{"compound": "SnGeS2", "system": "sheet", "method": "DFT (LDA)", "remark": "doubtful", "EA [eV]": 3.34}
{"compound": "Ge₄SSeTe₂", "system": "atomically thin sheet, +1% biaxial strain in its plane", "method": "DFT (LDA)", "EA [eV]": 4.04}
{"compound": "In₃Al₂GaSe₆", "system": "atomically thin sheet, +1.5% biaxial strain in its plane", "method": "DFT-PBEsol", "remark": "doubtful", "EA [eV]": 4.52}
{"compound": "SnBi2Te4", "system": "sheet", "method": "DFT-r2SCAN", "EA [eV]": 4.28}
{"compound": "WMoTe₄", "system": "atomically thin sheet", "method": "DFT-PBEsol", "EA [eV]": 3.67}
{"compound": "HfS2", "system": "sheet, +4% uniaxial strain along a shortest lattice vector, other dimensions held", "method": "DFT-PBEsol", "EA [eV]": 5.10}
{"compound": "In₃GaTe₄", "system": "atomically thin sheet, +4.5% biaxial strain in its plane", "method": "DFT (LDA)", "EA [eV]": 4.95}
{"compound": "Ga₂TeSe", "system": "atomically thin sheet, -1% uniaxial strain in its plane, at right angles to a shortest lattice vector", "method": "DFT-PBEsol", "remark": "doubtful", "EA [eV]": 4.11}
{"compound": "AlBAs₂", "system": "atomically thin sheet", "method": "DFT-r2SCAN", "EA [eV]": 3.48}
{"compound": "BiSbTe₃", "system": "atomically thin sheet, -0.5% biaxial strain in its plane", "method": "PBE0@PBE", "remark": "doubtful", "EA [eV]": 3.74}
{"compound": "Al₂SeS", "system": "atomically thin sheet, on the lattice of Ga2SeS", "method": "DFT-r2SCAN", "EA [eV]": 3.84}
{"compound": "GeBiSbTe₄", "system": "atomically thin sheet", "method": "DFT-PBE", "remark": "doubtful", "EA [eV]": 4.88}
{"compound": "BiSb₃Te₆", "system": "atomically thin sheet, +1% biaxial strain in its plane", "method": "LAK", "EA [eV]": 4.11}
{"compound": "V₂Se₃Te", "system": "atomically thin sheet, -1.2% biaxial strain in its plane", "method": "DFT-r2SCAN", "remark": "doubtful", "EA [eV]": 4.77}
{"compound": "WSSe", "system": "atomically thin sheet, -1% biaxial strain in its plane", "method": "DFT-PBEsol", "remark": "doubtful", "EA [eV]": 3.99}
{"compound": "WMoSe3Te", "system": "sheet, -1.5% uniaxial strain along a shortest lattice vector", "method": "DFT-PBEsol", "remark": "doubtful", "EA [eV]": 3.96}